Simulation summary

[r2SCAN+rVV10] ScSbTe3, free-standing 2D crystal, two monolayers stacked with a 180° twist, tellurium above deeper-lying tellurium (remark: doubtful): ionization potential = 3.52 eV
[HSE06@PBE] Bi2Te2S, sheet, two layers, parallel, Te over S: ionization potential = 5.43 eV
[DFT-PBEsol] SnSiCS, sheet, two layers, turned 180°, Sn over S (remark: doubtful): ionization potential = 3.73 eV
[HSE06@PBE] ordered GaTe0.5Se0.5, free-standing 2D crystal, parallel bilayer, Te-on-Ga stacking (remark: doubtful): ionization potential = 5.85 eV
[HSEsol] ordered In0.5Ga0.5Se0.5Te0.5, free-standing 2D crystal, parallel bilayer, Te-on-In stacking (remark: doubtful): ionization potential = 6.06 eV
[r2SCAN+rVV10] PtSSe, free-standing 2D crystal, parallel bilayer, Se-on-S stacking (remark: doubtful): ionization potential = 6.61 eV
[HSE06@PBE] PtO2, free-standing 2D crystal, two monolayers stacked with a 180° twist, oxygen above deeper-lying oxygen: ionization potential = 8.16 eV
[PBE+D3] InSbTe3, free-standing 2D crystal, bilayer, 0° twist, Te over deeper-lying Te (remark: doubtful): ionization potential = 4.27 eV
[r2SCAN+rVV10] SnS2, free-standing 2D crystal, bilayer, 180° twist, S on top of Sn: ionization potential = 7.05 eV
[DFT (LDA)] WS2, free-standing 2D crystal: ionization potential = 5.95 eV
[PBE+D3(BJ)] Al2SeS, sheet (remark: doubtful): ionization potential = 6.08 eV
[DFT (LDA)] MoSe2, free-standing 2D crystal, 180°-twisted bilayer, Se-on-Se stacking: ionization potential = 5.40 eV
[DFT (LDA)] CdI2, free-standing 2D crystal, bilayer, 0° twist, I atop I: ionization potential = 6.31 eV
[PBE+D3(BJ)] Bi2Te3, free-standing 2D crystal, bilayer, 0° twist, Te over deeper-lying Te: ionization potential = 4.95 eV
[PBE+rVV10L] ordered In0.5Ga0.5S0.5Se0.5, free-standing 2D crystal (remark: doubtful): ionization potential = 6.35 eV
[PBE+D3(BJ)] ordered In0.5Ga0.5Se, free-standing 2D crystal (remark: doubtful): ionization potential = 6.04 eV